DFT results

When Hg on the Ag site (Hg_{Ag}) (site 1 of 2) in Ag2CuAsS4 [I-4, no. 82] (1 out of 8) is calculated with optB88-vdW (remark: doubtful: it includes the strain energy of another functional's geometry), the substitution energy is 0.35 eV.
When RuRh3 [P63/mmc] is calculated with PET-OMat-S (machine-learned potential), the volume per atom is 14.0 A^3/atom.
When Ti2MoGe2 [P4/mbm] is calculated with r2SCAN+SOC, the density of states within about 0.2 eV of the Fermi energy is 0.354 states/eV per atom.
When Ag on the Si site (Ag_{Si}) in β-strontium orthosilicate [P21/c, no. 14] (1 out of 4) is calculated with DFT-PBEsol, the substitution energy is 12.23 eV.
When Ta3WC4 [C2/m, no. 12] is calculated with DFT-PBEsol, the density of states within about 0.4 eV of the Fermi energy is 0.344 states/eV per atom.
We ran DFT-PBEsol on cesium monouranate [I4/mmm, no. 139] and found that its volume per atom is 20.2 A^3/atom.
When the (100) surface plane of Sc5SbSe5 [C2/m, no. 12] (11.5 Å thick) is calculated with DFT (LDA), the density of states within about 0.2 eV of the Fermi energy is 0.569 states/eV per atom.
We ran DFT-PBEsol on Cs5CuBi2 [R-3m, no. 166] and found that its volume per atom is 44.5 A^3/atom.
When Cu on the Mg site (Cu_{Mg}) in Ca2MgZn3 [P63/mmc, no. 194] (1 out of 6) is calculated with DFT-HSE06, the substitution energy is 0.10 eV.
We ran DFT-r2SCAN on the (100) surface plane of ScFeSi [I4/mmm, no. 139] (7.7 Å thick) (remark: doubtful) and found that its E_surf is 1.94 J m-2.
When Mo on the W site (Mo_{W}) (next to 5 S and 1 Te) in W3S4Te2 [Cm, no. 8] (1 out of 9) is calculated with HSE06+D3(BJ) (remark: doubtful: it includes the strain energy of another functional's geometry), the substitution energy is -0.32 eV.
We ran WC on Bi on the Sn site (Bi_{Sn}) (next to 2 Si and 2 Sn) in Sn4Ge3Si5 [Pm, no. 6] (1 out of 8) (remark: doubtful: it includes the strain energy of another functional's geometry) and found that its substitution energy is 0.72 eV.
When MgPd6Zn5 [Cmmm, no. 65] is calculated with vdW-DF3-opt1, the density of states within about 0.4 eV of the Fermi energy is 0.266 states/eV per atom.
We ran DFT-PBEsol on CaMg2PBi [P3m1] and found that its elastic tensor component C13 is 26.12 GPa, its elastic tensor component C33 is 76.65 GPa, its elastic tensor component C44 is 35.90 GPa, its Voigt-Reuss-Hill Poisson ratio ν_VRH is 0.235, its longitudinal sound velocity v_l (polycrystalline) is 4.471 km s⁻¹ and its speed of sound (shear waves, polycrystal) is 2.630 km s⁻¹.
We ran DFT-HSE06 on neutral Zn on the La site (Zn_{La}) in LaNi3Zn2 [P6/mmm, no. 191] (simulation box of 36 atoms) and found that its density of states within about 0.4 eV of the Fermi energy is 0.327 states/eV per atom.
We ran r2SCAN+SOC on AgTaS3 [Cmcm] (remark: doubtful: the average over energy may be far from the value at the Fermi level itself, and can even change the other way) and found that its density of states within about 0.4 eV of the Fermi energy is 0.040 states/eV per atom.